Calculated properties

At the SevenNet-0 (machine-learned potential) level, Cd4ZnSe3STe (space group C2) shows an energy of mixing from Cd4ZnS4Te and Cd4ZnSe4Te in the Imm2 structure of 2.479 meV/atom.